reaction Ru(acac)2(CO)2* → Ru(acac)(CO)2* + acac* on Ru(10-15) precovered with 4.1 CH3 per nm², 1.69 nm² cell, acac: acetylacetonate
functional: harmonic transition-state theory on rev-vdW-DF2
remark: this method missed its lab check on clean surfaces' barriers; any barrier to entering the layer is left out; DFT didn't follow the whole path; may be too fast, as any rise to the separated fragments isn't counted
log10 γ (reaction probability per gas-phase collision with the surface, no blocking by the layer, 300 °C): 0.0

surface reaction Rh(acac)(CO)2* → Rh(CH3C(O)CHC(CH2)O)(CO)2* + H* on the Rh(211) surface carrying 5.6 preadsorbed CH3 per square nanometre, 1.78 nm² cell, acac: acetylacetonate
functional: harmonic transition-state theory on RPBE//rev-vdW-DF2
remark: may be too fast, as any rise to the separated fragments isn't counted
log10 γ (reaction probability per gas-phase collision with the surface, no blocking by the layer, 300 °C): -22.0

cleavage of MoF5* into MoF4* + F* on a Mo3Si(110) slab terminated by Si and pre-covered by 5.9 CH3 per nm², 1.35 nm² cell
functional: harmonic transition-state theory on RPBE//rev-vdW-DF2
remark: the surface itself rearranges; the layer rearranges into a higher form than its reference, and a lower one may exist; may be too fast, as any rise to the separated fragments isn't counted; further bonds break past the saddle
log10 γ (reaction probability per gas-phase collision with the surface, no blocking by the layer, 300 °C): -14.1

the reaction Cu(hfac)(cod)* → Cu(cyclo[CCH2CH2CHCHCH2CH2CH])(hfac)* + H* on Al-terminated θ-CuAl2(001) precovered with 21.9 Cu per nm², 1.83 nm² cell, cod: 1,5-cyclooctadiene, hfac: hexafluoroacetylacetonate
functional: harmonic transition-state theory on r2SCAN+rVV10//rev-vdW-DF2
remark: the same calculation in rev-vdW-DF2 missed its lab check on clean surfaces' barriers; the surface itself rearranges; counts from the reactant's rearranged layer; the layer is metastable; may be too fast, as any rise to the separated fragments isn't counted
log10 of the reactive sticking probability at 300 °C: 0.0

the reaction Mo(CH2CHCH2)Cp(CO)2* → Mo(CH2CHCH2)(CO)2* + (Cp)* on Mo(321) precovered with 6.6 CO per nm², 1.67 nm² cell
functional: harmonic transition-state theory on rev-vdW-DF2
remark: this method missed its lab check on clean surfaces' barriers; the barrier may be far too high, as the path may not begin at the reactant's lowest pose; the path may rise further; any barrier to entering the layer is left out; only an estimate, as no saddle converged; may be too fast, as any rise to the separated fragments isn't counted
log10 γ (reaction probability per gas-phase collision with the surface, no blocking by the layer, 300 °C): -0.6

reaction AlCl3* → AlCl2* + Cl* on Al-terminated γ-TiAl(110) precovered with 8.8 CH3 per nm², 1.37 nm² cell
functional: harmonic transition-state theory on rev-vdW-DF2
remark: this method missed its lab check on clean surfaces' barriers; the layer has a lower arrangement that the search missed; the surface itself rearranges; counts from the reactant's rearranged layer; the search may have missed a lower arrangement of the layer; may include a further rebuilding of the surface; the layer is metastable; any barrier to entering the layer is left out; no saddle, and the path may rise further; may be too fast, as any rise to the separated fragments isn't counted
log10 γ (reaction probability per gas-phase collision with the surface, no blocking by the layer, 300 °C): 0.0

cleavage of Al(CH3)2Cl* into Al(CH3)2* + Cl* on a RuAl(100) slab terminated by Al and pre-covered by 1.9 PF3 per nm², 1.07 nm² cell
functional: harmonic transition-state theory on r2SCAN+rVV10//rev-vdW-DF2
remark: the same calculation in rev-vdW-DF2 missed its lab check on clean surfaces' barriers; may be too fast, as any rise to the separated fragments isn't counted
log10 γ (reaction probability per gas-phase collision with the surface, no blocking by the layer, 300 °C): 0.0

reaction Ni(iPr-amd)2* → Ni(CH3CH(CH3)NC(CH3)NC(CH3)CH3)(iPr-amd)* + H* on Al/Ni-terminated NiAl(110) precovered with 1.8 CH3CH(CH2)CH3 per nm², 1.64 nm² cell, iPr-amd: N,N'-diisopropylacetamidinate
functional: harmonic transition-state theory on optB88-vdW//rev-vdW-DF2
remark: the same calculation in rev-vdW-DF2 missed its lab check on clean surfaces' barriers; any barrier to entering the layer is left out; may be too fast, as any rise to the separated fragments isn't counted
log10 γ (reaction probability per gas-phase collision with the surface, no blocking by the layer, 300 °C): -0.1

surface reaction Si3H8_ad → SiH3SiH2SiH2_ad + H_ad on Si-terminated MoSi2(112) (tetragonal phase) in the presence of 5.6 coadsorbed I per nm², 1.24 nm² cell
functional: harmonic transition-state theory on optB88-vdW//rev-vdW-DF2
remark: the same calculation in rev-vdW-DF2 missed its lab check on clean surfaces' barriers; the barrier may be far too high, as the path may not begin at the reactant's lowest pose; the surface itself rearranges; the layer rearranges into a higher form than its reference, and a lower one may exist; the search may have missed a lower arrangement of the layer
log10 γ (reaction probability per gas-phase collision with the surface, no blocking by the layer, 300 °C): -10.4

surface reaction SiHCl3_ad → SiCl3_ad + H_ad on Si-terminated WSi2(112) (tetragonal phase) in the presence of 14.5 coadsorbed F per nm², 1.24 nm² cell
functional: harmonic transition-state theory on r2SCAN+rVV10//rev-vdW-DF2
remark: the same calculation in rev-vdW-DF2 missed its lab check on clean surfaces' barriers; the layer has a lower arrangement that the search missed; the surface itself rearranges; counts from the reactant's rearranged layer; may include a further rebuilding of the surface; the barrier may be too low, as DFT didn't follow the whole path; may be too fast, as any rise to the separated fragments isn't counted
log10 γ (reaction probability per gas-phase collision with the surface, no blocking by the layer, 300 °C): -13.7

HI* dissociation to H* + I* on I-precovered (6.5 nm⁻²) Si-terminated TaSi2(10-12), 1.53 nm² cell
functional: harmonic transition-state theory on r2SCAN+rVV10//rev-vdW-DF2
remark: the same calculation in rev-vdW-DF2 missed its lab check on clean surfaces' barriers; the barrier may be too high, as the path starts above the reactants' lowest state; the layer rearranges into a higher form than its reference, and a lower one may exist; the search may have missed a lower arrangement of the layer
log10 γ (reaction probability per gas-phase collision with the surface, no blocking by the layer, 300 °C): -10.4

dissociation of adsorbed (CH3)3CNH2 to adsorbed CH3C(CH2)(CH3)NH2 and H on Ir(111) with 3.1 preadsorbed acetylacetonate ligands per nm², 1.61 nm² cell, acac: acetylacetonate
functional: harmonic transition-state theory on rev-vdW-DF2
remark: this method missed its lab check on clean surfaces' barriers; the layer has a lower arrangement that the search missed; the layer rearranges into a higher form than its reference, and a lower one may exist; the search may have missed a lower arrangement of the layer; any barrier to entering the layer is left out; may be too fast, as any rise to the separated fragments isn't counted
log10 γ (reaction probability per gas-phase collision with the surface, no blocking by the layer, 300 °C): -7.9

the reaction SiH3Cl* → SiH2Cl* + H* on Si-terminated NbSi2(10-12) precovered with 3.9 N(CH3)2 per nm², 1.53 nm² cell
functional: harmonic transition-state theory on optB88-vdW//rev-vdW-DF2
remark: the same calculation in rev-vdW-DF2 missed its lab check on clean surfaces' barriers; the layer rearranges into a higher form than its reference, and a lower one may exist; any barrier to entering the layer is left out
log10 γ (reaction probability per gas-phase collision with the surface, no blocking by the layer, 300 °C): -3.0

SiHCl3(ads) → SiHCl2(ads) + Cl(ads) on C54 TiSi2(111) (Si termination, CH3CH(CH3)O precoverage 4.4 nm⁻²), 1.36 nm² cell
functional: harmonic transition-state theory on r2SCAN+rVV10//rev-vdW-DF2
remark: the same calculation in rev-vdW-DF2 missed its lab check on clean surfaces' barriers; the layer has a lower arrangement that the search missed; the surface itself rearranges; counts from the reactant's rearranged layer; the search may have missed a lower arrangement of the layer; the barrier may be too low, as DFT didn't follow the whole path; a lower path may have been missed
log10 γ (reaction probability per gas-phase collision with the surface, no blocking by the layer, 300 °C): -16.9

reaction Ni(iPr-dad)2* → Ni(CH3CH(CH3)NCHCHNC(CH3)CH3)(iPr-dad)* + H* on Ni(111), iPr-dad: 1,4-diisopropyl-1,4-diazabutadiene
functional: harmonic transition-state theory on RPBE//rev-vdW-DF2
remark: the barrier may be far too high, as the path may not begin at the reactant's lowest pose
log10 of the reactive sticking probability at 300 °C: -24.8

dissociation of Ni(PF3)4* into Ni(PF3)3* and PF3* on the Ni/Si-terminated NiSi(111) surface precovered with 13.0 Si atoms per nm², 1.54 nm² cell
functional: harmonic transition-state theory on r2SCAN+rVV10//rev-vdW-DF2
remark: the same calculation in rev-vdW-DF2 missed its lab check on clean surfaces' barriers; the surface itself rearranges; the search may have missed a lower arrangement of the layer
log10 of the reactive sticking probability at 300 °C: -6.5

Al(CH3)3_ad → Al(CH3)2_ad + CH3_ad on I-precovered Al3Ta(110) (Al-term., 5.7 I_ad/nm²), 1.4 nm² cell
functional: harmonic transition-state theory on RPBE//rev-vdW-DF2
remark: any barrier to entering the layer is left out; only an estimate, as no saddle converged
log10 γ (reaction probability per gas-phase collision with the surface, no blocking by the layer, 300 °C): -11.5

adsorbed Al(CH3)2Cl splitting into adsorbed Al(CH3)Cl and adsorbed CH3 on the Al-terminated (110) facet of Al3Ti, precovered with 3.6 CH3CH(CH3)O nm⁻², 1.4 nm² cell
functional: harmonic transition-state theory on RPBE//rev-vdW-DF2
remark: the layer rearranges into a higher form than its reference, and a lower one may exist; no saddle, and the path may rise further; may be too fast, as any rise to the separated fragments isn't counted
log10 γ (reaction probability per gas-phase collision with the surface, no blocking by the layer, 300 °C): -21.7

reaction Co(acac)2* → Co(CH3C(O)CHC(CH2)O)(acac)* + H* on Si-terminated CoSi2(111) precovered with 2.7 acac per nm², 1.49 nm² cell, acac: acetylacetonate
functional: harmonic transition-state theory on rev-vdW-DF2
remark: this method missed its lab check on clean surfaces' barriers; the barrier may be far too high, as the path may not begin at the reactant's lowest pose; the surface itself rearranges; the layer rearranges into a higher form than its reference, and a lower one may exist; the search may have missed a lower arrangement of the layer; may be too fast, as any rise to the separated fragments isn't counted
log10 γ (reaction probability per gas-phase collision with the surface, no blocking by the layer, 300 °C): -14.2

decomposition of CoH(PF3)4* to CoH(PF3)3* + PF3* on the (100) face of CoSi terminated by both cobalt and silicon and carrying 20.5 Co adatoms per square nanometer, 1.56 nm² cell
functional: harmonic transition-state theory on rev-vdW-DF2
remark: this method missed its lab check on clean surfaces' barriers; the path may rise further; only an estimate, as no saddle converged; may be too fast, as any rise to the separated fragments isn't counted; further bonds break past the saddle
log10 of the reactive sticking probability at 300 °C: -1.7